[r²SCAN] Y2RhSbO7 (space group Imma): Bader partial charge averaged over Y sites = 2.27 e, Bader partial charge averaged over Rh sites = 1.39 e, Bader partial charge averaged over Sb sites = 3.05 e, Bader partial charge averaged over O sites = -1.28 e